DFT results

With r²SCAN, we obtain for cubic lithium orthovanadate (Li₃VO₄) (P4̄3m) (temperature: 300) a four-phonon (4ph) share of scattering among the phonons responsible for heat transport at room temperature from the Peierls–Boltzmann equation in r2SCAN of 6 % and a phonon mean-free-path at a normalised accumulated thermal conductivity of 0.5 at room temperature (Peierls–Boltzmann equation, r²SCAN) of 27.4 nm.
With r²SCAN, we obtain for CsSbO2 (C2/c) (temperature: 300) a four-phonon (4ph) share of scattering among the phonons responsible for heat transport at room temperature from the Peierls–Boltzmann equation in r2SCAN of 23 % and a phonon mean-free-path at a normalised accumulated thermal conductivity of 0.5 at room temperature (Peierls–Boltzmann equation, r²SCAN) of 5.6 nm.
With r²SCAN, we obtain for Be2PdS3 (P42/mmc) (temperature: 300) a four-phonon (4ph) share of scattering among the phonons responsible for heat transport at room temperature from the Peierls–Boltzmann equation in r2SCAN of 5 % and a phonon mean-free-path at a normalised accumulated thermal conductivity of 0.5 at room temperature (Peierls–Boltzmann equation, r²SCAN) of 115.1 nm.
With r²SCAN+rVV10, we obtain for tetragonal CdSrAsF (P4/nmm) (temperature: 300) a four-phonon (4ph) share of scattering among the phonons responsible for heat transport at room temperature from the Peierls–Boltzmann equation in r2SCAN of 7 % and a phonon mean-free-path at a normalised accumulated thermal conductivity of 0.5 at room temperature (Peierls–Boltzmann equation, r²SCAN) of 27.2 nm.